Calculated properties

potassium hexachloroniobate(V) [I$\bar{4}$m2, #119] | revPBE (remark: doubtful) | direction-averaged hole mass m$_h$ (harmonic mean): 1.674 m0
pyrargyrite (silver thioantimonite), external pressure of 1.5 GPa | DFT (PBE) | direction-averaged hole mass m$_h$ (harmonic mean): 0.477 m0
germanium carbide [P6$_3$/mmc, #194] | GFN1-xTB (tight binding) (remark: doubtful: it relaxed to a cell whose proportions differ from the given one's by over 8%) | direction-averaged hole mass m$_h$ (harmonic mean): 0.710 m0
CsKO [F$\bar{4}$3m, #216] | DFT (PBE) | direction-averaged hole mass m$_h$ (harmonic mean): 2.746 m0 | elastic stiffness constant C$_{11}$: 56.48 GPa | elastic stiffness constant C$_{12}$: 7.35 GPa | elastic stiffness constant C$_{44}$: -3.09 GPa
AgCdVO4 [Pnma], -3.6% uniaxial strain along [001], other dimensions held | LAK | direction-averaged hole mass m$_h$ (harmonic mean): 1.922 m0
InAlP2 [R3m], +1% biaxial strain in the (0001) plane | vdW-DF-cx | direction-averaged hole mass m$_h$ (harmonic mean): 0.292 m0
Ge$_6$SeTe$_5$ [Cm, #8], +2% equibiaxial strain in (001), other strain components zero | DFT-LDA | direction-averaged hole mass m$_h$ (harmonic mean): 0.196 m0 | strain energy per atom: 6.233 meV/atom | mean in-plane stress σ$_∥$ (positive = tensile): 1.877 GPa
h-boron nitride, +5.4% shear, axes [1$\bar{1}$00] and [11$\bar{2}$0] | GFN1-xTB (tight binding) (remark: doubtful) | direction-averaged hole mass m$_h$ (harmonic mean): 1.258 m0
hexagonal SrHfSi3O9 [P-6c2] | SCAN | direction-averaged hole mass m$_h$ (harmonic mean): 2.817 m0
In$_3$V$_3$N$_8$ [Pm, #6], +3.6% equibiaxial strain in (001), other strain components zero | DFT-LDA | direction-averaged hole mass m$_h$ (harmonic mean): 1.589 m0
PbCdSSe [R3m] | LDA (VWN) | direction-averaged hole mass m$_h$ (harmonic mean): 0.417 m0
Zn4Te3S [P-43m], -2.4% biaxial strain in the (001) plane | DFT (PBEsol) | direction-averaged hole mass m$_h$ (harmonic mean): 0.201 m0 | strain energy per atom: 7.393 meV/atom | mean in-plane stress σ$_∥$ (positive = tensile): -1.859 GPa
SrMg$_2$P$_2$ [P$\bar{3}$m1, #164], using the SrMg$_2$As$_2$ cell parameters | PBE+D3(BJ) | direction-averaged hole mass m$_h$ (harmonic mean): 0.318 m0
CdSnO3 [R32], +1% biaxial strain in the (11-20) plane | DFT (PBE) (remark: doubtful) | direction-averaged hole mass m$_h$ (harmonic mean): 1.736 m0
ordered BiIn$_{0.5}$Ga$_{0.5}$O$_3$ [P$\bar{6}$m2, #187], external pressure of 6 GPa | DFT (PBE) | direction-averaged hole mass m$_h$ (harmonic mean): 1.317 m0
GaVC2 [P3m1, No. 156], -2.25% uniaxial strain along [0001] | DFT (PBEsol) | direction-averaged hole mass m$_h$ (harmonic mean): 0.725 m0
T2-MgAl$_2$C$_2$, -0.8% biaxial strain parallel to (11$\bar{2}$0) | DFT-LDA | direction-averaged hole mass m$_h$ (harmonic mean): 0.621 m0 | strain energy per atom: 1.491 meV/atom | mean in-plane stress σ$_∥$ (positive = tensile): -2.619 GPa
theta-aluminium oxide, +1.6% equibiaxial strain in (001), other strain components zero | SCAN | direction-averaged hole mass m$_h$ (harmonic mean): 4.275 m0
tausonite (strontium titanium oxide) | DFT-LDA (remark: doubtful) | direction-averaged hole mass m$_h$ (harmonic mean): 1.089 m0
VTaO$_4$ [Cmc2$_1$, #36] | DFT (r2SCAN) (remark: not the ground state; doubtful) | direction-averaged hole mass m$_h$ (harmonic mean): 6.068 m0
ordered CdS$_{0.2}$Se$_{0.6}$Te$_{0.2}$ [Imm2, #44] | DFT (r2SCAN) | direction-averaged hole mass m$_h$ (harmonic mean): 0.267 m0
In$_4$YSc$_3$N$_8$ [P3m1, #156] | DFT (PBEsol) (remark: doubtful) | direction-averaged hole mass m$_h$ (harmonic mean): 3.983 m0
ordered SnZr$_{0.5}$Ti$_{0.5}$O$_3$ [P4mm, #99] | SCAN | direction-averaged hole mass m$_h$ (harmonic mean): 0.545 m0
ordered SnS$_{0.75}$Se$_{1.25}$ [Cm, #8], -2% biaxial strain parallel to (100) | PBEsol+D3(BJ) | direction-averaged hole mass m$_h$ (harmonic mean): 0.428 m0
magnesium metasilicate [R3c, #161], +1.2% biaxial strain parallel to (0001) | DFT (r2SCAN) | direction-averaged hole mass m$_h$ (harmonic mean): 1.814 m0
ordered Mg$_{0.25}$Cd$_{0.5}$Hg$_{0.25}$Te [Cm, #8], +2.4% [001] uniaxial strain, lateral dimensions fixed | DFT (PBEsol) | direction-averaged hole mass m$_h$ (harmonic mean): 0.159 m0 | strain energy per atom: 3.387 meV/atom | stress along the uniaxial loading direction (positive for tension): 1.428 GPa
Rb$_5$AgTe$_3$ [P$\bar{6}$2m, #189], external pressure of 4 GPa | PBE+D3(BJ) | direction-averaged hole mass m$_h$ (harmonic mean): 0.899 m0
ScGaAl2O6 [R3], +0.5% uniaxial strain along [0001] | DFT (PBEsol) (remark: doubtful) | direction-averaged hole mass m$_h$ (harmonic mean): 2.295 m0
cubic perovskite potassium magnesium trifluoride | r²SCAN+D4 (remark: doubtful) | direction-averaged hole mass m$_h$ (harmonic mean): 2.494 m0
yttrium orthoaluminate [Imma, #74], -1.5% [100] uniaxial strain | DFT (PBEsol) | direction-averaged hole mass m$_h$ (harmonic mean): 0.949 m0 | strain energy per atom: 2.602 meV/atom | stress along the uniaxial loading direction (positive for tension): -5.301 GPa
La$_2$YAl$_3$O$_9$ [Cmmm, #65], +0.8% biaxial strain parallel to (001) | DFT (PBEsol) | direction-averaged hole mass m$_h$ (harmonic mean): 0.840 m0 | strain energy per atom: 1.532 meV/atom | mean in-plane stress σ$_∥$ (positive = tensile): 3.183 GPa
KSn3P3 [Pnma] | DFT (PBE) | direction-averaged hole mass m$_h$ (harmonic mean): 0.665 m0